DFT results

With HSE, we obtain for α-tungstia (#129) a minimum optical phonon frequency ω_min at the Γ point (imaginary modes negative) of -187.9 1/cm. With optB88-vdW, we obtain for AgZrSe2 (#164) a Debye temperature from elastic constants of 216.4 K.